DFT results

Formula  Symmetry  Case  Method  Remark  Result
ordered Mg₀.₅Cd₀.₅Cu₂P₂  C2/m  -  DFT (r2SCAN)  -  electronic DOS in a window of about ±0.2 eV centered on the Fermi energy 0.466 states/eV per atom
Co₆Pd  C2/m  -  DFT (r2SCAN)  -  electronic DOS in a window of about ±0.2 eV centered on the Fermi energy 0.797 states/eV per atom; spin polarization near the Fermi level -66.02 %; largest on-site spin moment 1.899 μB
AsCa₂PPbSn  P4mm  -  DFT (LDA)  -  electronic DOS in a window of about ±0.2 eV centered on the Fermi energy 0.241 states/eV per atom
Ni₄SbSn₃  Cm  -  DFT (r2SCAN)  -  electronic DOS in a window of about ±0.2 eV centered on the Fermi energy 0.457 states/eV per atom
NiGe  C2/m  +1% biaxial strain in the (001) plane  BEEF-vdW  -  electronic DOS in a window of about ±0.2 eV centered on the Fermi energy 0.399 states/eV per atom
Pt₂Se₃Te₃Ti  P31m  (0001) biaxial strain, ε = +2.4%  DFT (LDA)  -  electronic DOS in a window of about ±0.2 eV centered on the Fermi energy 0.210 states/eV per atom
CoGeNi₃Si  P3m1  under 6 GPa pressure  DFT (LDA)  -  electronic DOS in a window of about ±0.2 eV centered on the Fermi energy 0.534 states/eV per atom
Cd₆Ni  R-3m  using the NiAg₆ cell parameters  DFT-PBEsol  -  electronic DOS in a window of about ±0.2 eV centered on the Fermi energy 0.213 states/eV per atom
Cu₂LuMg  Fm-3m  -  DFT-PBEsol  -  electronic DOS in a window of about ±0.2 eV centered on the Fermi energy 0.678 states/eV per atom; ⟨vF⟩ 5.370 10⁵ m/s; Voigt–Reuss–Hill shear modulus 31.73 GPa; modulus of elasticity (Hill average) 84.45 GPa; C11 115.5 GPa; C12 66.96 GPa
Si₆TaV₂  C222  (001) biaxial strain, ε∥ = +3%, ε⊥ = 0  DFT (r2SCAN)  -  electronic DOS in a window of about ±0.2 eV centered on the Fermi energy 0.425 states/eV per atom; E_strain 30.52 meV per atom; half-trace of the in-plane stress tensor (compression negative) 11.48 GPa
InNSc₂Y  P4/mmm  -  DFT-PBEsol  -  electronic DOS in a window of about ±0.2 eV centered on the Fermi energy 0.456 states/eV per atom; Voigt–Reuss–Hill shear modulus 79.67 GPa; modulus of elasticity (Hill average) 191.3 GPa; C11 209.2 GPa; C12 66.88 GPa; C13 44.11 GPa
S  I4/mmm  -  HSE06+D3(BJ)  -  electronic DOS in a window of about ±0.2 eV centered on the Fermi energy 0.189 states/eV per atom; ⟨vF⟩ 14.83 10⁵ m/s
Cu₂GaPdSc₄  R-3m  -  MS-B86bl  -  electronic DOS in a window of about ±0.2 eV centered on the Fermi energy 0.676 states/eV per atom
InN₂PbTi₄  P-6m2  (0001) biaxial strain, ε = -3.6%  DFT (r2SCAN)  -  electronic DOS in a window of about ±0.2 eV centered on the Fermi energy 0.523 states/eV per atom; E_strain 19.01 meV per atom; half-trace of the in-plane stress tensor (compression negative) -6.593 GPa
Cr₆InP  Pm-3  -  DFT (r2SCAN)  doubtful  electronic DOS in a window of about ±0.2 eV centered on the Fermi energy 0.696 states/eV per atom; C11 351.9 GPa; C12 123.8 GPa; Poisson's ratio (Voigt–Reuss–Hill average) 0.274; longitudinal sound speed in the polycrystalline material 6.652 km/s
CoMoTiZr  P4mm  -  DFT (LDA)  -  electronic DOS in a window of about ±0.2 eV centered on the Fermi energy 1.006 states/eV per atom; ⟨vF⟩ 2.698 10⁵ m/s; largest on-site spin moment 0.000 μB